Calculations on one Kr atom on free-standing monolayer 1H-MoS2 with a hole of one ring (three Mo and three S columns) with r2SCAN+rVV10 (remark: r2SCAN+rVV10 missed its lab check on the few such cases measured; the empty sheet may be in a higher spin state) yield an E(physisorbed system) − E(clean surface) − E(free adsorbate) of -0.410 eV.
Calculations on a vacancy on the Al sublattice next to substitutional Mg on the Al site in 2H-AlN (charge 0, spin 1, about Cs symmetry, nucleus: Al with 4 N at 1.87 to 1.88 Å, 5.11 Å from the atom with the most spin, mean of 2 alike) with r2SCAN on HSE06 geometries (remark: the ground state is unsure; may be spin-contaminated; the isotropic part lacks core polarization) yield a ²⁷Al isotropic hyperfine coupling constant of -14.9 MHz and an axial part b of the aluminum-27 hyperfine interaction (A∥ = A_iso + 2b) of 0.55 MHz.
With rev-vdW-DF2, we obtain for the band of the bend of OH bonded to B (mixed with the B-O stretch of OH bonded to B; one mode per cell) at the reacting site after the step B-O-H* + Hf(NMe2)4 → B-O-Hf(NMe2)3* + HNMe2 (earlier: BCl3 binds at O-H and loses Cl as HCl, then H2O replaces the grafted group's Cl with OH, releasing HCl (twice)) on α-cristobalite SiO₂(101) slab bearing 4.9 single silanols (≡Si-OH) per square nanometer of surface (1.6 nm² surface cell) (remark: such values missed their lab check in r2SCAN+rVV10; the product may have lower forms) a harmonic vibrational frequency of 1029 cm⁻¹.
With RPBE on rescaled rev-vdW-DF2 geometries, we obtain for the (112) slab of tetragonal WSi₂ with one H atom substituted at the W site 3.1 Å below its Si-terminated surface (H at the vacancy edge, cost of creating the vacancy included) (remark: the same calculation in rev-vdW-DF2 missed its lab check on pure metals) a replacement energy of W by H, with ½ H₂(g) as the H source and solid W as the W reservoir of 2.88 eV and a seg. energy (ref. like site at depth 5.1 Å, negative favors this site) of -0.49 eV.